Simulation summary

RPBE on rescaled r2SCAN geometries run on TaC (Fm-3m), freestanding 2.97-nm-thick (111)-oriented thin film, 23 atomic layers, Ta-terminated on both sides, T = 300 K, transport along [10-1] (remark: not checked against measurements) finished: ballistic conductance per unit width = 21.8 G₀/nm, ballistic conductance per unit area = 0.566 ×10¹⁵ S/m², (G_bal/A)/(G_bal/A)_bulk = 0.535, conductivity ratio σ/σ_bulk assuming equal, constant relaxation times = 0.321
RPBE on rescaled r2SCAN geometries run on WC (P-6m2), free-standing 1.28 nm thick (0001) film, 9 atomic layers, both faces W-terminated, with 6.8 Cl atoms/nm² adsorbed in an ordered layer on the top face, 300 K, current along [11-20] (remark: not checked against measurements; the adsorbed atoms are so close that they probably repel and overlap) finished: ballistic conductance per width G/W at -0.2 eV relative to the Fermi level = 5.48 G₀/nm, ballistic conductance per width G/W at -0.1 eV relative to the Fermi level = 5.52 G₀/nm, ballistic conductance per width G/W at +0.1 eV relative to the Fermi level = 5.76 G₀/nm, ballistic conductance per width G/W at +0.2 eV relative to the Fermi level = 6.32 G₀/nm
RPBE on rescaled r2SCAN geometries run on Pd2Al3 (P-3m1), free-standing 0.21 nm thick (11-20) film, 1 atomic layer, 300 K, current along [0001] (remark: not checked against measurements) finished: ballistic conductance per unit width = 3.61 G₀/nm, ballistic conductance per unit area = 1.31 ×10¹⁵ S/m², (G_bal/A)/(G_bal/A)_bulk = 2.87, conductivity ratio σ/σ_bulk assuming equal, constant relaxation times = 2.76
PBEsol on rescaled r2SCAN geometries run on PtAl (P213), freestanding 4.88-nm-thick (100)-oriented thin film, slab of 40 atomic layers ending in Al/Pt on each side, both truncated 0.92 Å above the next Al/Pt plane, 300 K, current flow along the in-plane <100> axis of higher conductance (remark: not checked against measurements) finished: ballistic conductance per unit width = 10.5 G₀/nm, ballistic conductance per unit area = 0.167 ×10¹⁵ S/m², (G_bal/A)/(G_bal/A)_bulk = 0.798, conductivity ratio σ/σ_bulk assuming equal, constant relaxation times = 0.724
RPBE on rescaled r2SCAN geometries run on ScAl (Pm-3m), freestanding 0.51-nm-thick (100)-oriented thin film, 3 atomic layers, Al-terminated on both sides, T = 300 K, transport along [011] (remark: not checked against measurements) finished: ballistic conductance per width G/W at -0.2 eV relative to the Fermi level = 6.90 G₀/nm, ballistic conductance per width G/W at -0.1 eV relative to the Fermi level = 6.19 G₀/nm, ballistic conductance per width G/W at +0.1 eV relative to the Fermi level = 4.47 G₀/nm, ballistic conductance per width G/W at +0.2 eV relative to the Fermi level = 3.79 G₀/nm
r2SCAN run on Ti (P63/mmc), freestanding 3.94-nm-thick (0001)-oriented thin film, number of atomic layers: 17, T: 300 K, transport axis: [1-100] (remark: not checked against measurements; magnetic here, unlike the bulk, perhaps spuriously; functionals differ widely on its moments) finished: ballistic conductance per unit width = 29.0 G₀/nm, ballistic conductance per unit area = 0.570 ×10¹⁵ S/m², (G_bal/A)/(G_bal/A)_bulk = 0.959, conductivity ratio σ/σ_bulk assuming equal, constant relaxation times = 0.889, majority-spin ballistic conductance fraction G_maj/(G_maj + G_min) = 53 %
r2SCAN run on Nb (Im-3m), free-standing 0.7 nm thick (110) film, 3 atomic layers, with 6.4 O atoms/nm² adsorbed in an ordered layer on the top face, 300 K, current along [1-1-1] (remark: not checked against measurements) finished: ballistic conductance per width G/W at -0.2 eV relative to the Fermi level = 8.25 G₀/nm, ballistic conductance per width G/W at -0.1 eV relative to the Fermi level = 8.49 G₀/nm, ballistic conductance per width G/W at +0.1 eV relative to the Fermi level = 7.98 G₀/nm, ballistic conductance per width G/W at +0.2 eV relative to the Fermi level = 8.18 G₀/nm
PBEsol on rescaled r2SCAN geometries run on Cu (Fm-3m), freestanding 1.14-nm-thick (110)-oriented thin film, 9 atomic planes, ordered array of 5.5 F adatoms per nm² on the upper surface, at 300 K, current flow in the [001] direction (remark: not checked against measurements) finished: ballistic conductance per width G/W at -0.2 eV relative to the Fermi level = 10.3 G₀/nm, ballistic conductance per width G/W at -0.1 eV relative to the Fermi level = 10.9 G₀/nm, ballistic conductance per width G/W at +0.1 eV relative to the Fermi level = 11.4 G₀/nm, ballistic conductance per width G/W at +0.2 eV relative to the Fermi level = 11.5 G₀/nm
PBEsol + non-self-consistent spin-orbit coupling on rescaled r2SCAN geometries run on OsSi (Pm-3m), freestanding 0.62-nm-thick (110)-oriented thin film, number of atomic layers: 3, T: 300 K, transport axis: [001] (remark: not checked against measurements) finished: ballistic conductance per unit width = 8.44 G₀/nm, ballistic conductance per unit area = 1.05 ×10¹⁵ S/m², (G_bal/A)/(G_bal/A)_bulk = 2.96, conductivity ratio σ/σ_bulk assuming equal, constant relaxation times = 1.48
r2SCAN run on TiSi2 (Fddd), freestanding 1.24-nm-thick (010)-oriented thin film, a the smallest lattice constant and c the largest, thickness 18 atomic layers, Si outermost on each face with the cut 0.72 Å above the next Ti layer, ordered one-sided adsorption of 4.9 N atoms per square nanometer on top, conduction parallel to [10-1] at 300 K (remark: not checked against measurements; partly reconstructed from the ideal cut) finished: ballistic conductance per width G/W at -0.2 eV relative to the Fermi level = 5.94 G₀/nm, ballistic conductance per width G/W at -0.1 eV relative to the Fermi level = 5.67 G₀/nm, ballistic conductance per width G/W at +0.1 eV relative to the Fermi level = 5.86 G₀/nm, ballistic conductance per width G/W at +0.2 eV relative to the Fermi level = 6.21 G₀/nm
RPBE on rescaled r2SCAN geometries run on TiAl (P4/mmm), freestanding 1.16-nm-thick (111)-oriented thin film, 5-atomic-layer film at 300 K, current flow parallel to [11-2], indexed in the four-atom cell setting (remark: not checked against measurements) finished: ballistic conductance per width G/W at -0.2 eV relative to the Fermi level = 7.28 G₀/nm, ballistic conductance per width G/W at -0.1 eV relative to the Fermi level = 7.09 G₀/nm, ballistic conductance per width G/W at +0.1 eV relative to the Fermi level = 6.78 G₀/nm, ballistic conductance per width G/W at +0.2 eV relative to the Fermi level = 7.22 G₀/nm
RPBE on rescaled PBEsol geometries run on Co (P63/mmc), free-standing 1.84 nm thick (11-20) film, 15 atomic layers, 300 K, current along [1-100] (remark: not checked against measurements; a lower magnetic state may have been missed) finished: ballistic conductance per unit width = 18.2 G₀/nm, ballistic conductance per unit area = 0.749 ×10¹⁵ S/m², (G_bal/A)/(G_bal/A)_bulk = 0.723, conductivity ratio σ/σ_bulk assuming equal, constant relaxation times = 0.737, majority-spin ballistic conductance fraction G_maj/(G_maj + G_min) = 56 %
PBEsol + non-self-consistent spin-orbit coupling on rescaled r2SCAN geometries run on Re (P63/mmc), free-standing 0.72 nm thick (10-10) film, 6 atomic layers, both faces Re-terminated and cut 0.80 Å above the next layer, 300 K, current along [0001] (remark: not checked against measurements) finished: ballistic conductance per width G/W at -0.2 eV relative to the Fermi level = 10.8 G₀/nm, ballistic conductance per width G/W at -0.1 eV relative to the Fermi level = 10.2 G₀/nm, ballistic conductance per width G/W at +0.1 eV relative to the Fermi level = 7.81 G₀/nm, ballistic conductance per width G/W at +0.2 eV relative to the Fermi level = 7.43 G₀/nm
PBEsol on rescaled r2SCAN geometries run on W2N (I41/amd), freestanding 0.75-nm-thick (101)-oriented thin film, T = 300 K, J ∥ [1-1-1], thickness 12 atomic layers, W outermost on both faces, cuts 0.94 Å above the N/W layer beneath (remark: not checked against measurements; functionals differ widely on its moments) finished: ballistic conductance per width G/W at -0.2 eV relative to the Fermi level = 4.47 G₀/nm, ballistic conductance per width G/W at -0.1 eV relative to the Fermi level = 4.18 G₀/nm, ballistic conductance per width G/W at +0.1 eV relative to the Fermi level = 4.71 G₀/nm, ballistic conductance per width G/W at +0.2 eV relative to the Fermi level = 3.27 G₀/nm
PBEsol + non-self-consistent spin-orbit coupling on rescaled r2SCAN geometries run on CoSi (P213), freestanding 1.1-nm-thick (100)-oriented thin film, ordered adsorption of 5.2 Cl atoms per nm² on the upper surface of a film 20 atomic layers thick, both surfaces ending in Co/Si and cut 0.87 Å above the next Co/Si layer, current flow at 300 K along the in-plane <100> direction that conducts better (remark: not checked against measurements; functionals differ widely on its moments) finished: ballistic conductance per unit width = 3.70 G₀/nm, ballistic conductance per unit area = 0.261 ×10¹⁵ S/m², (G_bal/A)/(G_bal/A)_bulk = 3.52, conductivity ratio σ/σ_bulk assuming equal, constant relaxation times = 2.48, ballistic conductance relative to the clean film along the same crystal direction = 0.742
PBEsol on rescaled r2SCAN geometries run on Al3Zr (I4/mmm), freestanding 5.38-nm-thick (001)-oriented thin film, D0₂₃, 37 layers, double-sided Al termination with the cleavage plane 2.14 Å above the next Al/Zr layer, 300 K, conduction along [010] (remark: not checked against measurements) finished: ballistic conductance per width G/W at -0.2 eV relative to the Fermi level = 28.2 G₀/nm, ballistic conductance per width G/W at -0.1 eV relative to the Fermi level = 29.8 G₀/nm, ballistic conductance per width G/W at +0.1 eV relative to the Fermi level = 31.8 G₀/nm, ballistic conductance per width G/W at +0.2 eV relative to the Fermi level = 32.5 G₀/nm